DFT results

According to r²SCAN+rVV10, Rb$_{2}$SnBr$_{5}$Cl [I4mm] has an average Rb Bader charge of 0.87 e, an average Sn Bader charge of 1.85 e, an average Br Bader charge of -0.59 e and an average Cl Bader charge of -0.66 e.
According to r²SCAN+U, AlCrWO$_{6}$ [P$\bar{3}$1c] has a bulk elastic modulus of 212 GPa.